DFT results

t-HfO₂ (space group P42/nmc) with uncompensated vacancies on 3.12% of the O sublattice, coherent with the polar phase's (111) plane at -2% biaxial strain, in its own energetically preferred orientation, Hf₃₂O₆₂ simulation cell
functional: PBEsol
remark: the same calculation in r2SCAN+rVV10 missed its lab check; the tetragonal cell is distorted, and is tetragonal only on average
direction-averaged clamped-strain static permittivity: 23.1
out-of-plane static permittivity at fixed strain, fourfold axis about 55° from the film normal: 18.9
smallest principal component of the clamped static dielectric tensor: 16.7
intermediate principal value of the clamped static dielectric tensor: 21.7
maximum principal static dielectric constant, strain-clamped: 31.0

monoclinic hafnia, complex formed by a F substitutional on O and a C substitutional on O (F_O–C_O), charge 0, spin 1/2, on the O site with 4 Hf at a mean 2.20 Å and the O site with 3 Hf at a mean 2.08 Å, about C1 symmetry, nucleus: C with 4 Hf at 2.18 to 2.24 Å, part of the defect and with the most spin
functional: DD-PBE0 on HSE06 geometries
remark: this charge is never the stable one
carbon-13 contact hyperfine coupling: 19.9 MHz
¹³C anisotropic hyperfine parameter b (A∥ = a + 2b): 57.8 MHz
site spin magnetisation (Voronoi-cell integration): 0.679 electrons